At the PBEsol level, a free-standing 2D crystal of ordered Mo0.75W0.25Te2 (remark: doubtful: the cell and its end members may not have kept one structure) shows a mixing enthalpy ΔH_mix with respect to MoTe2 and WTe2 in the same 2D structure of -0.852 meV/atom.
According to rSCAN, a sheet of MoWTe4 (remark: doubtful: it includes the strain energy of another functional's geometry) has a mixing enthalpy ΔH_mix with respect to MoTe2 and WTe2 in the same 2D structure of -0.805 meV/atom.
According to revPBE, a free-standing 2D crystal of ordered Mo0.25W0.75Te2 (remark: doubtful: it includes the strain energy of another functional's geometry) has a mixing enthalpy ΔH_mix with respect to MoTe2 and WTe2 in the same 2D structure of -0.689 meV/atom.